cubic LaNiO<sub>3</sub> was studied in r2SCAN+U, where its reflectance (λ = 450 nm) equals 18 %, its reflectance (λ = 550 nm) equals 12 %, its reflectance (λ = 633 nm) equals 13 % and its reflectance (λ = 650 nm) equals 14 %.

Within DFT (r2SCAN), ScAg<sub>2</sub>Zn [F-43m] is found to have a reflectance (λ = 450 nm) of 38 %, a reflectance (λ = 550 nm) of 47 %, a reflectance (λ = 633 nm) of 54 % and a reflectance (λ = 650 nm) of 58 %.

MnNi<sub>5</sub>Si [P4/mmm] was studied in DFT (r2SCAN), where its reflectance (λ = 450 nm) equals 59 %, its reflectance (λ = 550 nm) equals 62 %, its reflectance (λ = 633 nm) equals 60 % and its reflectance (λ = 650 nm) equals 59 %.

La<sub>3</sub>Rh<sub>2</sub>Cu<sub>2</sub>Ge<sub>2</sub>Si<sub>2</sub> [Immm] was studied in DFT (r2SCAN), where its reflectance (λ = 450 nm) equals 40 %, its reflectance (λ = 550 nm) equals 42 %, its reflectance (λ = 633 nm) equals 47 % and its reflectance (λ = 650 nm) equals 48 %.

ZrTiSi<sub>2</sub> [Pmn2<sub>1</sub>] was studied in DFT (r2SCAN), where its reflectance (λ = 450 nm) equals 44 %, its reflectance (λ = 550 nm) equals 49 %, its reflectance (λ = 633 nm) equals 50 % and its reflectance (λ = 650 nm) equals 51 %.

Within DFT (r2SCAN), La2AgSi3 [Fmmm] is found to have a reflectance (λ = 450 nm) of 42 %, a reflectance (λ = 550 nm) of 44 %, a reflectance (λ = 633 nm) of 47 % and a reflectance (λ = 650 nm) of 47 %.

Zr2NbRu5Si2 [P4/mbm] was studied in DFT (r2SCAN), where its reflectance (λ = 450 nm) equals 56 %, its reflectance (λ = 550 nm) equals 55 %, its reflectance (λ = 633 nm) equals 54 % and its reflectance (λ = 650 nm) equals 54 %.

Within DFT (r2SCAN), Li<sub>4</sub>RhIn [P2<sub>1</sub>/m] is found to have a reflectance (λ = 450 nm) of 57 %, a reflectance (λ = 550 nm) of 59 %, a reflectance (λ = 633 nm) of 64 % and a reflectance (λ = 650 nm) of 64 %.

Sn2TeSe [R-3m] was studied in r2SCAN+rVV10, where its reflectance (λ = 450 nm) equals 69 %, its reflectance (λ = 550 nm) equals 67 %, its reflectance (λ = 633 nm) equals 72 % and its reflectance (λ = 650 nm) equals 71 %.

TiMo<sub>2</sub>CoP<sub>4</sub> [P-3m1] was studied in DFT (r2SCAN), where its reflectance (λ = 450 nm) equals 52 %, its reflectance (λ = 550 nm) equals 48 %, its reflectance (λ = 633 nm) equals 46 % and its reflectance (λ = 650 nm) equals 46 %.

VB3 [C2/m] was studied in DFT (r2SCAN), where its reflectance (λ = 450 nm) equals 48 %, its reflectance (λ = 550 nm) equals 52 %, its reflectance (λ = 633 nm) equals 53 % and its reflectance (λ = 650 nm) equals 53 %.

Within DFT (r2SCAN), Mo<sub>12</sub>P<sub>7</sub> [P-6] is found to have a reflectance (λ = 450 nm) of 57 %, a reflectance (λ = 550 nm) of 58 %, a reflectance (λ = 633 nm) of 59 % and a reflectance (λ = 650 nm) of 59 %.

Within DFT (r2SCAN), LaTi2Co2 [I4/mmm] is found to have a reflectance (λ = 450 nm) of 58 %, a reflectance (λ = 550 nm) of 58 %, a reflectance (λ = 633 nm) of 57 % and a reflectance (λ = 650 nm) of 57 %.

PtAuZn<sub>2</sub> [P4/mmm] was studied in DFT (r2SCAN), where its reflectance (λ = 450 nm) equals 48 %, its reflectance (λ = 550 nm) equals 59 %, its reflectance (λ = 633 nm) equals 74 % and its reflectance (λ = 650 nm) equals 76 %.

Within DFT (r2SCAN), BaAgAu<sub>3</sub> [Cmcm] is found to have a reflectance (λ = 450 nm) of 50 %, a reflectance (λ = 550 nm) of 53 %, a reflectance (λ = 633 nm) of 55 % and a reflectance (λ = 650 nm) of 56 %.

Within DFT (r2SCAN), Ir [R-3m] is found to have a reflectance (λ = 450 nm) of 72 %, a reflectance (λ = 550 nm) of 71 %, a reflectance (λ = 633 nm) of 72 % and a reflectance (λ = 650 nm) of 72 %.